crystal; symmetry; case; method; result
LaPtAlO6; #149; (10-10) biaxial strain, ε = -1%; vdW-DF3-opt1; average DOS within approximately ±0.2 eV of the Fermi level 0.876 states/eV per atom
Nb4VRh5; #123; -; DFT-PBEsol; average DOS within approximately ±0.2 eV of the Fermi level 0.885 states/eV per atom
Mg2Y6N; #225; (001) biaxial strain, ε = -0.8%; DFT-HSE06; "average DOS within approximately ±0.2 eV of the Fermi level 0.539 states/eV per atom; elastic strain energy 1.077 meV per atom; avg. in-plane stress (+ = tension) -0.821 GPa"
YNi; #194; -; DFT-HSE06; average DOS within approximately ±0.2 eV of the Fermi level 0.359 states/eV per atom
Hf6SnBi2; P-62m; -3% uniaxial strain along [0001]; DFT-HSE06; average DOS within approximately ±0.2 eV of the Fermi level 0.320 states/eV per atom
Ta5Nb4; #139; [001] axis strained uniaxially by +3%; DFT-PBEsol; "average DOS within approximately ±0.2 eV of the Fermi level 1.393 states/eV per atom; elastic strain energy 7.122 meV per atom; axial stress under uniaxial loading (tensile positive) 4.672 GPa"
Ta7Co; #229; constrained to the V7Co lattice; HISS; "average DOS within approximately ±0.2 eV of the Fermi level 0.489 states/eV per atom; spin polarization near the Fermi level 12.57 %; maximum site-projected spin moment 1.319 μB"
La2Ni3; #64; [001] axis strained uniaxially by -1%; DFT-r2SCAN; "average DOS within approximately ±0.2 eV of the Fermi level 0.827 states/eV per atom; elastic strain energy 0.213 meV per atom; axial stress under uniaxial loading (tensile positive) -0.322 GPa"
TiNb2TaC4; #10; -; DFT (LDA); average DOS within approximately ±0.2 eV of the Fermi level 0.344 states/eV per atom
MoP; #194; +2% (0001) biaxial strain, out-of-plane dimension fixed; DFT (LDA); "average DOS within approximately ±0.2 eV of the Fermi level 0.426 states/eV per atom; average Fermi velocity 5.887 10⁵ m/s; elastic strain energy 16.12 meV per atom; avg. in-plane stress (+ = tension) 9.055 GPa"
ordered GaAs0.4Sb0.6; #160; +1.5% (0001) biaxial strain, out-of-plane dimension fixed; DFT-PBEsol; "average DOS within approximately ±0.2 eV of the Fermi level 0.044 states/eV per atom; elastic strain energy 4.642 meV per atom; avg. in-plane stress (+ = tension) 1.956 GPa"
Zr3TaGe2; P-3m1; -; TPSS; average DOS within approximately ±0.2 eV of the Fermi level 0.599 states/eV per atom